ScTiAu4Al2 intermetallic [P4/mmm, #123] / BLYP / formation energy: -0.60 eV per atom
BiTeF [P63mc] / PBEsol / formation energy: -1.10 eV per atom
mitrofanovite Pt3Te4 / HSE06 (remark: doubtful: it includes the strain energy of another functional's geometry) / formation energy: -0.28 eV per atom
GdVO4 [I41/amd] / PBEsol / formation energy: -3.07 eV per atom
Ag5Pt intermetallic [Cmmm, #65] / HSE06 / formation energy: -0.02 eV per atom
LaTi2PdRh intermetallic [I4mm, #107] / MACE-MPA-0 (machine-learned potential) / formation energy: -0.56 eV per atom
ordered Zr2In0.5Ga0.5 [I422, #97] / PBEsol / formation energy: -0.33 eV per atom
Lu2RuAgC (lutetium ruthenium silver carbide) [P4/mmm, #123] / HSE06 (remark: doubtful: it includes the strain energy of another functional's geometry) / formation energy: -0.47 eV per atom
Ga5As3Se3 [Pmm2, #25] / PET-OMAD-S (machine-learned potential) / formation energy: -0.42 eV per atom
Rb4Au2HCl [P2/m, #10] / MS2 (remark: doubtful: it includes the strain energy of another functional's geometry) / formation energy: -0.57 eV per atom
ordered AlP0.6As0.2Sb0.2 [R3m, #160] / PBEsol / formation energy: -0.41 eV per atom
TaTi3C2Si2 [Pmm2, #25] / PBEsol / formation energy: -0.33 eV per atom